According to SevenNet-0 (machine-learned potential), monoclinic TaW2VP4 [C2, #5] has an incompressibility of 196 GPa.

At the MACE-MPA-0 (machine-learned potential) level, cubic CdSc3C [Pm-3m, #221] shows an incompressibility of 91 GPa.

According to PBEsol, tetragonal SrZrPd2 [P4/mmm, #123] has an incompressibility of 81 GPa.

According to MACE-MPA-0 (machine-learned potential), rhombohedral BeHgZn2S4 [R3m, #160] has an incompressibility of 66 GPa.

At the PET-OMat-S (machine-learned potential) level, Ag2ZnSnSTe3 [Cm] shows an incompressibility of 41 GPa.

According to rVV10, orthorhombic InGaSe3 [Cmc2_1, #36] has an incompressibility of 35 GPa.

According to PET-MAD-S 1.6 (machine-learned potential), monoclinic Y2SSe2 [C2/m, #12] has an incompressibility of 45 GPa.

At the PBEsol level, Na4InI5 [Immm] shows an incompressibility of 17 GPa.

At the SOGGA level, rhombohedral CsRb2YI6 [R3, #146] shows an incompressibility of 9 GPa.

According to PET-OMat-S (machine-learned potential), tetragonal RbK2AgO2 [I4/mmm, #139] has an incompressibility of 28 GPa.

At the PBEsol level, monoclinic RbInI2 [C2/c, #15] shows an incompressibility of 13 GPa.

At the MACE-MPA-0 (machine-learned potential) level, trigonal Ba3OS2 [P-3m1, #164] shows an incompressibility of 42 GPa.